amorphous gallium-zinc oxide (5:1 Ga:Zn), O atom (bonded to 3 Ga; 1.94 Å from the defect) at an O vacancy with one H 2.9 Å away (charge -1; as H on metal; the missing O was bonded to 3 Ga; the metals nearest to the vacant site are Ga at 1.6 Å, Ga at 1.6 Å, Ga at 2.1 Å, Ga at 3.4 Å and Ga at 3.4 Å); LAK on r2SCAN geometries (remark: such values missed their lab check; a learned potential made the glass; metals trap two of the electrons); C_Q (e²qQ/h) of ¹⁷O 3.64 MHz
amorphous indium-gallium oxide (2:1 In:Ga), O atom (neighbours Ga at 1.96 Å (which has 5 O), In at 2.08 Å (6 O), In at 2.08 Å (5 O); 2.61 Å from the defect) at an O vacancy holding one H (charge +1; as H on metal; the missing O was bonded to 4 In; nearest metals In at 2.2 Å, In at 2.2 Å, In at 2.4 Å, In at 2.6 Å and In at 3.6 Å); LAK on r2SCAN geometries (remark: such values missed their lab check; a learned potential made the glass); C_Q (e²qQ/h) of ¹⁷O 4.69 MHz; electric field gradient asymmetry parameter 0.12
amorphous gallium-zinc oxide (2:1 Ga:Zn), O atom (bonded to 2 Ga and 1 Zn; 2.87 Å from the defect) at an O vacancy (charge +2; the missing O was bonded to 2 Ga and 1 Zn; nearest metals Zn at 2.4 Å, Ga at 2.5 Å, Ga at 2.8 Å, Ga at 2.9 Å and Zn at 3.3 Å); r2SCAN (remark: such values missed their lab check; a learned potential made the glass); C_Q (e²qQ/h) of ¹⁷O 5.79 MHz; electric field gradient asymmetry parameter 0.51
amorphous indium-zinc oxide (1:2 In:Zn), O atom (bonded to 2 In and 2 Zn; 3.35 Å from the defect) at an O vacancy holding one H (charge -1; as H on metal; the missing O was bonded to 4 Zn; nearest metals Zn at 1.8 Å, Zn at 1.8 Å, Zn at 2.0 Å, Zn at 2.1 Å and Zn at 2.9 Å); LAK on r2SCAN geometries (remark: such values missed their lab check; a learned potential made the glass; it may ionize in a larger cell; metals trap two of the electrons, and in HSE06 such forms are almost never as stable as charge +1; the sign means little, as η is near 1); C_Q (e²qQ/h) of ¹⁷O 2.05 MHz
amorphous indium-gallium oxide (1:5 In:Ga), O atom (bonded to 3 Ga; 3.61 Å from the defect) at an O vacancy (charge 0; the missing O was bonded to 1 In and 2 Ga; nearest metals In at 1.8 Å, Ga at 1.8 Å, Ga at 3.0 Å, Ga at 3.1 Å and Ga at 3.5 Å); HSE06 on r2SCAN geometries (remark: such values missed their lab check; a learned potential made the glass); C_Q (e²qQ/h) of ¹⁷O 5.67 MHz
amorphous In-Ga-Zn-O (In:Ga:Zn = 2:3:1), O atom (bonded to 3 Ga and 1 Zn at 1.94 to 2.11 Å), melt-quench model no. 5, without defects; HSE06 on r2SCAN geometries (remark: such values missed their lab check; a learned potential made the glass); C_Q (e²qQ/h) of ¹⁷O 1.64 MHz
amorphous gallium-zinc oxide (1:1 Ga:Zn), O atom (bonded to 3 Ga; 2.85 Å from the defect) at an O vacancy holding one H (charge +1; as H on metal; the missing O was bonded to 2 Ga and 1 Zn; nearest metals Ga at 1.8 Å, Zn at 2.1 Å, Ga at 2.8 Å, Zn at 2.9 Å and Ga at 3.2 Å); HSE06 on r2SCAN geometries (remark: such values missed their lab check; a learned potential made the glass); C_Q (e²qQ/h) of ¹⁷O 5.75 MHz
amorphous indium-zinc oxide (5:1 In:Zn), O atom (bonded to 4 In; 3.97 Å from the defect) at an O vacancy holding two H (charge 0; as two H on metals; the missing O was bonded to 3 In; nearest metals In at 2.0 Å, In at 2.1 Å, In at 2.2 Å, In at 3.3 Å and Zn at 3.3 Å); LAK on r2SCAN geometries (remark: such values missed their lab check; a learned potential made the glass); C_Q (e²qQ/h) of ¹⁷O -1.54 MHz
amorphous In-Ga-Zn-O (In:Ga:Zn = 3:2:1), O atom (bonded to 2 In and 2 Zn; 3.90 Å from the defect) at interstitial H (charge +1; as a hydroxyl; nearest metals Zn at 2.4 Å, Ga at 2.5 Å, Zn at 2.5 Å, In at 2.9 Å and In at 3.1 Å); HSE06 on r2SCAN geometries (remark: such values missed their lab check; a learned potential made the glass); C_Q (e²qQ/h) of ¹⁷O 2.60 MHz
amorphous In-Ga-Zn-O (In:Ga:Zn = 1:4:1), O atom (bonded to 3 Ga; 2.97 Å from the defect) at interstitial H (charge +1; as a hydroxyl; nearest metals Zn at 2.4 Å, Ga at 2.6 Å, In at 2.7 Å, Ga at 2.9 Å and Ga at 3.3 Å); r2SCAN (remark: such values missed their lab check; a learned potential made the glass); C_Q (e²qQ/h) of ¹⁷O 5.28 MHz; electric field gradient asymmetry parameter 0.53
amorphous indium-zinc oxide (2:1 In:Zn), O atom (bonded to 3 In and 1 Zn; 3.73 Å from the defect) at an O vacancy holding one H (charge +1; as H on metal; the missing O was bonded to 4 In; nearest metals In at 1.9 Å, In at 2.4 Å, In at 2.4 Å, In at 2.8 Å and Zn at 3.5 Å); HSE06 on r2SCAN geometries (remark: such values missed their lab check; a learned potential made the glass); C_Q (e²qQ/h) of ¹⁷O -1.77 MHz
amorphous In-Ga-Zn-O (In:Ga:Zn = 1:3:6), O atom (bonded to 1 Ga and 2 Zn; 2.99 Å from the defect) at interstitial H (charge -1; as H on metal; nearest metals Zn at 1.7 Å, Ga at 1.7 Å, Zn at 2.5 Å, Zn at 2.9 Å and Zn at 3.1 Å); HSE06 on r2SCAN geometries (remark: such values missed their lab check; a learned potential made the glass; usually not the lowest form at this charge); C_Q (e²qQ/h) of ¹⁷O 4.84 MHz
amorphous gallium-zinc oxide (1:2 Ga:Zn), O atom (bonded to 1 Ga and 3 Zn; 3.52 Å from the defect) at an O vacancy (charge +2; the missing O was bonded to 1 Ga and 2 Zn; nearest metals Zn at 1.8 Å, Ga at 1.9 Å, Zn at 2.2 Å, Ga at 3.1 Å and Zn at 3.4 Å); LAK on r2SCAN geometries (remark: such values missed their lab check; a learned potential made the glass; includes a lasting rearrangement of the glass); C_Q (e²qQ/h) of ¹⁷O 3.33 MHz
amorphous InGaZnO4 (cooled at 3 K/ps), O atom (bonded to 3 Ga at 1.82 to 2.01 Å), defect-free, quenched sample 6; HSE06 on r2SCAN geometries (remark: such values missed their lab check; a learned potential made the glass); C_Q (e²qQ/h) of ¹⁷O 4.96 MHz
amorphous In-Ga-Zn oxide (In:Ga:Zn = 2:1:3), O atom (bonded to 1 In, 1 Ga and 1 Zn; 3.48 Å from the defect) at interstitial H (charge -1; as a hydroxyl; nearest metals Zn at 2.4 Å, Zn at 2.5 Å, Ga at 2.5 Å, In at 2.8 Å and Ga at 3.0 Å); HSE06 on r2SCAN geometries (remark: such values missed their lab check; a learned potential made the glass; metals trap two of the electrons, and in HSE06 such forms are almost never as stable as charge +1; includes a lasting rearrangement of the glass); C_Q (e²qQ/h) of ¹⁷O 4.81 MHz
amorphous In-Ga-Zn-O (In:Ga:Zn = 3:1:2), O atom (bonded to 3 In and 1 Zn; to 2 In and 2 Zn without the defect; 2.78 Å from the defect) at two interstitial H from a split H2 (charge 0; as one H on metal and a hydroxyl; the metals nearest to either H are Zn at 1.6 Å, Zn at 1.9 Å, Ga at 2.3 Å, Zn at 2.5 Å and In at 2.7 Å); r2SCAN (remark: such values missed their lab check; a learned potential made the glass; includes a lasting rearrangement of the glass; the sign means little, as η is near 1); C_Q (e²qQ/h) of ¹⁷O 1.64 MHz; electric field gradient asymmetry parameter 0.97